Calculated properties

4H-SiC (P63mc), F on C's site next to Mg on Si's site, in its lowest form at each charge / HSE06 (remark: its two charges lie on unlike sites or axes; not checked against measurements) / defect level E(+1/-1) − Ev, hydrostatic strain with ΔV/V₀ = -1.5%: 1.917 eV / defect level E(+1/-1) − Ev, hydrostatic strain with ΔV/V₀ = +1.5%: 1.891 eV / Fermi level above EV at which the stable charge state changes between +1 and -1, with -2% biaxial strain in the (001) plane: 1.674 eV / Fermi level above EV at which the stable charge state changes between +1 and -1, with +2% biaxial strain in the (001) plane: 1.925 eV / thermodynamic transition level (+1/-1) relative to the valence band maximum, uniaxial stress along [100] giving -1% strain, energetically preferred orientation: 1.778 eV / thermodynamic transition level (+1/-1) relative to the valence band maximum, uniaxial stress along [100] giving +1% strain, energetically preferred orientation: 1.891 eV
Nb (Im-3m), P on Nb's site / RPBE (remark: the same calculation in PBEsol missed its lab check) / principal value of the isotropic elastic dipole tensor, P (positive = expansive): -7.4 eV
In–N bond cleavage in In(OH)F(H2O)-NHIn(OH)2(H2O) (a cluster model of InN) by OH⁻ in aqueous solution, 3 additional explicit water molecules, 1 M etchant, hydrolysis / LC-ωPBE-D3(BJ)/SMD//B3LYP-D4 (remark: this method missed its lab check; the metal has fewer neighbors than in many solids, so may react far more easily than its film; the metal may hold too few waters; ωB97M-V's barriers on metals are below measured ones; forms with a further bridge, which can be much lower, were left out) / effective activation Gibbs energy at 25 °C (maximum rise above the lowest preceding minimum, reactants included): 64.4 kJ/mol / common logarithm of the transition-state theory (TST) rate per bond per second in 1 molar etchant at 25 °C: 1.5
cubic SrTiO3 (Pm-3m) containing 2.1×10²¹ cm⁻³ substitutional F on O sites (4.17% site fraction), neutral dopants on a regular lattice, r2SCAN cell of the dopant-free crystal, SOC off / TASK on r2SCAN geometries (remark: not checked against measurements; forms that distort the whole host were lower) / height of the Fermi level above the conduction band bottom for rigid-band doping of the pure crystal to the same free-electron density: 0.203 eV / DOS at the Fermi level in the rigid-band approximation (undoped host, same electron density): 1.7e+22 per eV per cm³
short-circuited NiSi2(001)/AlN(0001)/NiSi2(001) capacitor with a wurtzite film and Ni-terminated electrodes, 8 cation planes thick, fluorite-type NiSi2 strained to fit the film, abrupt single-domain model, polarized from bottom to top, with one N vacancy in the outermost layer at the bottom interface, one per 75 Å², neutral cell, planes counted from the interface that the polarization points away from / r2SCAN+rVV10 (remark: not checked against measurements; an electrode reconstructed) / out-of-plane polar off-centering of cations relative to anions in cation plane 7: 0.58 angstrom / out-of-plane polar off-centering of cations relative to anions in cation plane 8: 0.61 angstrom
bare α-Al2O3(1-102) slab, ordered monolayer of the phosphonic acid C6H7O3P (R-PO(OH)2 → RPO3H* + H*, R = phenyl, H* on a surface anion), packing density 2.74 molecules/nm², 2 per supercell / r2SCAN+rVV10 on rev-vdW-DF2 geometries (remark: not checked against measurements; protons moved, so the layer isn't quite the equation's product) / average reaction energy per adsorbate (uncoated surface and gas as reference, negative = favourable): -4.64 eV
GaN(0001) having three Ga–NH2 and one Ga–NH3 per four top-layer Ga atoms, with 8.6 Ga–NH2 per nm² then converted to Ga–Cl, simulation cell with a 1.05 nm² cross-section parallel to the surface / rev-vdW-DF2//r2SCAN+rVV10 (remark: the polar slab has an unscreened field) / vacuum level shift relative to the unmodified surface, referenced to the electrostatic potential deep in the slab: 1.82 eV
Sn on W's site beside an adatom of H in free-standing monolayer 2H-WSe2 / HSE06 (remark: the same atoms are lower as another defect; such sites, shapes and spins missed their lab check) / distance from Sn to the nearest Se atom, charge state q = 0: 2.55 angstrom / net Bader charge of Sn in the 0 charge state: 1.20 e / distance from H to the nearest Se atom, charge state q = 0: 1.48 angstrom / vertical height of H above the outermost atomic layer of the monolayer, charge state 0: 1.19 angstrom / net Bader charge of H in the 0 charge state: -0.08 e / net spin magnetic moment (q = -1): 0.0 μB
gaseous YH(OEt)2, name: diethoxohydridoyttrium / binary-encounter-Bethe (BEB) theory on G0W0 levels//ωB97X-D3(BJ) (remark: not checked against measurements) / Maxwell-averaged electron ionisation rate coefficient ⟨σv⟩ at Te = 2 eV: 7e-16 m³/s / Maxwell-averaged electron ionisation rate coefficient ⟨σv⟩ at Te = 3 eV: 5.1e-15 m³/s / Maxwell-averaged electron ionisation rate coefficient ⟨σv⟩ at Te = 5 eV: 3e-14 m³/s / Maxwell-averaged electron ionisation rate coefficient ⟨σv⟩ at Te = 10 eV: 1.5e-13 m³/s
α-quartz silica, complex formed by a substitutional zirconium impurity at the silicon site and a substitutional zirconium impurity at the silicon site (Zr_Si–Zr_Si), ground-state configuration in each charge state / HSE06 (remark: the pair may not be bound; the supercell may bias an open shell's anisotropy; depends on the cell's size; not checked against measurements) / defect level E(+1/0) − Ev, hydrostatic strain with ΔV/V₀ = -1.5%: 0.666 eV / defect level E(+1/0) − Ev, hydrostatic strain with ΔV/V₀ = +1.5%: 0.522 eV / Fermi level above EV at which the stable charge state changes between +1 and 0, with -2% biaxial strain in the (001) plane: 0.768 eV / Fermi level above EV at which the stable charge state changes between +1 and 0, with +2% biaxial strain in the (001) plane: 0.400 eV / thermodynamic transition level (+1/0) relative to the valence band maximum, uniaxial stress along [100] giving -1% strain, energetically preferred orientation: 0.646 eV / thermodynamic transition level (+1/0) relative to the valence band maximum, uniaxial stress along [100] giving +1% strain, energetically preferred orientation: 0.529 eV
elementary step HfI4(ads) + SiI3(ads) → HfI3(ads) + SiI4(ads) on Si-terminated HfSi(210) (b < c < a axis setting) / r2SCAN+rVV10//rev-vdW-DF2 (remark: the same calculation in rev-vdW-DF2 missed its lab check; an adsorbate has partly split; close to its periodic image, so may depend on the cell's size; the barrier may be too low, as DFT didn't follow the whole path; a much lower path may exist) / barrier height from the separately adsorbed reactants: 1.33 eV
first intermediate in the aqueous cleavage of the Si-Si bond of SiH3-SiH3 (a cluster model of silicon) by F⁻, 6 further explicit waters, etchant at 1 mol/L, associative path; at this point: adduct / ωB97M-V/SMD//B3LYP-D4 / WBI(Si–Si_leaving): 0.97 / IAO atomic charge at the Si centre: 0.56 e / leaving Si atom charge (IAO): 0.33 e / Wiberg bond order of the new Si–F bond: 0.25